Calculated properties

Q: What does r2SCAN+D4 give for TiIBr (space group P3m1)?
A: The cell volume per atom is 30.3 Å³/atom.

Task: estimate the DFT-r2SCAN result for InTi₄N₃ (space group #166).
Answer: cell volume per atom 11.8 Å³/atom

Task: estimate the r2SCAN+U result for Fe8Ti3O16 (space group I-42d).
Answer: cell volume per atom 11.4 Å³/atom

Q: What does DFT-HSE06 give for Cu₃VO₆ (space group #2)?
A: The cell volume per atom is 10.9 Å³/atom.

Q: What does DFT-r2SCAN give for Y₂Cr₃Sn₅ (space group #38)?
A: The cell volume per atom is 22.8 Å³/atom.

Q: What does DFT-HSE06 give for K3TlSc2S6 (space group C2/m)?
A: The cell volume per atom is 23.8 Å³/atom.

Task: estimate the DFT-r2SCAN result for Mn₂Co₃Ir (space group #156).
Answer: cell volume per atom 12.6 Å³/atom

Q: What does DFT-r2SCAN give for MnTa₅N₃ (space group #8)?
A: The cell volume per atom is 13.1 Å³/atom.

Q: What does DFT-r2SCAN give for Ti2V4CoGa3 (space group R-3m)?
A: The cell volume per atom is 14.2 Å³/atom.

Q: What does DFT-r2SCAN give for TiTaNb₂C₄ (space group #166)?
A: The cell volume per atom is 10.9 Å³/atom.

Task: estimate the DFT-r2SCAN result for Mn₃FeAl₄ (space group #123).
Answer: cell volume per atom 13.6 Å³/atom

Task: estimate the DFT-r2SCAN result for Na₂MgMn₂P₂F₂ (space group #64).
Answer: cell volume per atom 14.8 Å³/atom